Simulation summary

Task: estimate the PBEsol (partly with r²SCAN force constants) + T-matrix and Boltzmann transport result for gadolinium on the indium site (Gd_In) in IGZO [#160] (ordered model, neutral, 1e20 defects/cm³) (remark: the same calculation in r2SCAN missed its lab check; the real, disordered material conducts heat much less well).
Answer: average inverse relaxation time for phonon-defect scattering at 0.5 THz 0.0053 ns⁻¹, average inverse relaxation time for phonon-defect scattering at 1 THz 0.093 ns⁻¹, average inverse relaxation time for phonon-defect scattering at 1.5 THz 0.65 ns⁻¹, average inverse relaxation time for phonon-defect scattering at 2 THz 16 ns⁻¹, average inverse relaxation time for phonon-defect scattering at 3 THz 27 ns⁻¹ and average inverse relaxation time for phonon-defect scattering at 4 THz 33 ns⁻¹